First-principles data

We ran r²SCAN on amorphous B70H30 at 2.133 g/cm³ (remark: a learned potential made the glass) and found that its low-frequency dielectric constant is 10.7.